{"formula": "hexagonal Co₃GaMg₂(10-10) slab", "sg": "#194", "case": "4.2 Å film", "xc": "r2SCAN", "remark": "doubtful: it includes the strain energy of another functional's geometry", "surface energy [J/m2]": 1.74}
{"formula": "trigonal Cu₂NiZn₃(10-10) slab", "sg": "#164", "case": "10.6 Å film", "xc": "r2SCAN", "surface energy [J/m2]": 1.61}
{"formula": "orthorhombic thallium(III) fluoride(010) slab", "sg": "#62", "case": "3.5 Å film", "xc": "PBEsol", "surface energy [J/m2]": 0.18}
{"formula": "monoclinic ordered AlP₀.₈As₀.₂(010) slab", "sg": "#8", "case": "5.8 Å film", "xc": "TM", "remark": "doubtful: it includes the strain energy of another functional's geometry", "surface energy [J/m2]": 1.05}
{"formula": "Pt4Au", "sg": "I4/m", "case": "(110) surface, 13.3 Å film", "xc": "PBEsol", "surface energy [J/m2]": 2.31}
{"formula": "monoclinic BaCrCuTe₃(010) slab", "sg": "#11", "case": "4.2 Å film", "xc": "MACE-MPA-0 (machine-learned potential)", "surface energy [J/m2]": 0.25}
{"formula": "tetragonal CuNi₂Zr(100) slab", "sg": "#139", "case": "5.7 Å film", "xc": "PBEsol", "surface energy [J/m2]": 2.21}
{"formula": "LaNb2O6", "sg": "C2/m", "case": "(110) surface, 7.3 Å film", "xc": "HSE06", "remark": "doubtful: it includes the strain energy of another functional's geometry", "surface energy [J/m2]": 0.65}
{"formula": "tetragonal As₄La₅S(110) slab", "sg": "#139", "case": "6.1 Å film", "xc": "HSE06", "remark": "doubtful: it includes the strain energy of another functional's geometry", "surface energy [J/m2]": 0.62}
{"formula": "orthorhombic Co₅FeMn₆(001) slab", "sg": "#71", "case": "11.9 Å film", "xc": "r2SCAN", "remark": "doubtful", "surface energy [J/m2]": 2.72}
{"formula": "rhombohedral BaGdO₃(10-10) slab", "sg": "#167", "case": "3.6 Å film", "xc": "PBEsol", "remark": "doubtful: the cells may differ in a second way, such as a distortion that only some of them made, so their differences needn't come from the stated change", "surface energy [J/m2]": 0.74}
{"formula": "cubic calcium fluoride(311) slab", "case": "9.8 Å film", "xc": "LDA", "remark": "doubtful: it includes the strain energy of another functional's geometry", "surface energy [J/m2]": 1.16, "measured": "CaF2 (fluorite, Fm-3m): surface energy 0.45 J/m² (controlled cleavage)"}